First-principles data

Q: What does r2SCAN+rVV10 give for Ce-alloyed polar Pca2₁ Hf₀.₅Zr₀.₅O₂ with Ce on 12.5% of cation sites ((111) growth plane, -2% biaxial strain, disorder represented by a single quasi-random Hf₁₄Zr₁₄Ce₄O₆₄ supercell) (remark: not checked against measurements)?
A: The a is 5.235 Å, the b lattice parameter is 5.065 Å and the c-axis lattice constant is 5.104 Å.

Task: estimate the LDA result for polar orthorhombic (Pca21) Hf₀.₅Zr₀.₅O₂ with Be on 3.12% of the cation sites and compensating vacancies on 1.56% of the O sites ((111) growth plane, 0% biaxial strain, disorder represented by a single quasi-random Zr₁₆Hf₁₅BeO₆₃ supercell) (remark: not checked against measurements).
Answer: a 5.192 Å, b lattice parameter 5.002 Å and c-axis lattice constant 5.026 Å